Simulation summary

According to HSE06 hybrid DFT, PtCdIn intermetallic in P4/nmm has an E_f of -0.5 eV/atom. At the HSE06 hybrid DFT level, lead aluminum tin oxide (PbAl2SnO6) in Amm2 shows an E_f of -2.1 eV/atom. According to AM05, TiCr2NbO8 in C222 (remark: doubtful: it includes the strain energy of another functional's geometry) has an E_f of -2.5 eV/atom. According to DFT (PBEsol), Ta3Cu2Al4 intermetallic in C2/m has an E_f of -0.1 eV/atom. According to rVV10, C6H4S4 in P21/c has an E_f of 0.1 eV/atom. At the AM05 level, yttrium nickel silicide (YNi3Si2) in P6/mmm shows an E_f of -0.8 eV/atom. According to rVV10, Bi2Ge3S3Te3 in R3m has an E_f of -0.2 eV/atom. At the PET-OMat-S (machine-learned potential) level, SnPt4S7Se3 in P3m1 (remark: doubtful: it includes the strain energy of another functional's geometry) shows an E_f of -0.3 eV/atom. According to RPA@r2SCAN, Sc2In in I4/mmm has an E_f of -0.3 eV/atom. At the BEEF-vdW level, platinum indium germanide (Pt6InGe) in Fmmm shows an E_f of -0.2 eV/atom. According to DFT (PBEsol), lanthanum rhodium phosphide (LaRh2P) in Cmmm has an E_f of -1.0 eV/atom. At the r2SCAN meta-GGA level, SnSc2Se2Te2 in P1 shows an E_f of -1.2 eV/atom. At the rev-vdW-DF2 level, titanium molybdenum niobium telluride (TiMo2NbTe8) in Pmm2 shows an E_f of -0.4 eV/atom. At the DFT-LDA level, Y6Al2CN in P4/mmm (remark: doubtful: it includes the strain energy of another functional's geometry) shows an E_f of -0.8 eV/atom. According to r2SCAN meta-GGA, platinum arsenide (PtAs) in P63/mmc has an E_f of -0.3 eV/atom. At the mBEEF level, RbNaZnSe2 in C2/c (remark: doubtful: it includes the strain energy of another functional's geometry) shows an E_f of -1.1 eV/atom. At the PET-OMat-S (machine-learned potential) level, Ir6Zn3Al2Ga intermetallic in Cmmm shows an E_f of -0.5 eV/atom. At the DFT-LDA level, Sc6Ru3Pd2 intermetallic in Immm shows an E_f of -0.6 eV/atom. According to HSE06 hybrid DFT, Y3As2Bi in P-3m1 (P3m1 ordered phase, 17% dissimilar pairs) (remark: doubtful: it includes the strain energy of another functional's geometry) has an E_f of -1.6 eV/atom. According to r2SCAN+rVV10, scandium oxide (Sc3O) in R-3c (remark: doubtful: it includes the strain energy of another functional's geometry) has an E_f of -1.6 eV/atom. At the optB88-vdW level, MoCu3 intermetallic in P63/mmc (remark: doubtful: it includes the strain energy of another functional's geometry) shows an E_f of 0.3 eV/atom. At the BLYP level, ruthenium aluminum silicide (Ru6Al5Si) in Cmmm (remark: doubtful: it includes the strain energy of another functional's geometry) shows an E_f of -0.6 eV/atom. At the PET-OMAD-S (machine-learned potential) level, Tl3Bi3Te5Se in Cm shows an E_f of -0.3 eV/atom. At the MACE-MPA-0+D3(BJ) (machine-learned potential) level, Ba2Ca2AsBiS in I4mm shows an E_f of -1.4 eV/atom. According to r2SCAN+rVV10, Sc2SeTe2 in R3m has an E_f of -1.6 eV/atom. According to r2SCAN+rVV10, AgNi3Cu2 intermetallic in P-3m1 has an E_f of 0.2 eV/atom. According to PET-OMat-S+D3(BJ) (machine-learned potential), titanium platinum nickel silicide (Ti2PtNiSi2) in R3m has an E_f of -0.8 eV/atom. According to PET-MAD-S 1.6 (machine-learned potential), Ba2Ca2Hg4BiSb3 in Cm has an E_f of -0.7 eV/atom. At the PET-OMat-S (machine-learned potential) level, aluminum telluride (Al3Te4) in C2/m shows an E_f of -0.3 eV/atom. At the rev-vdW-DF2 level, hafnium titanium vanadium telluride (HfTiVTe6) in P3m1 shows an E_f of -0.6 eV/atom. At the HSE06 hybrid DFT level, Mn4Co5 in I4/mmm shows an E_f of -0.2 eV/atom. At the DFT-LDA level, Ti2Co2Ag intermetallic in P4/mbm shows an E_f of -0.3 eV/atom.